Task: estimate the GGA-PBEsol result for B3 BeSe.
Answer: volume 16.9 Å³ per atom

Task: estimate the SevenNet-0+D3(BJ) (machine-learned potential) result for MgCdS2 (space group R3m, rhombohedral).
Answer: volume 23.7 Å³ per atom

Q: What does GGA-PBEsol give for Be4Te3Se (space group P-43m)?
A: The volume is 20.7 Å³ per atom.

Task: estimate the PET-MAD-S 1.6 (machine-learned potential) result for Y2ScAlGa4N8 (space group C2/m, monoclinic).
Answer: volume 11.0 Å³ per atom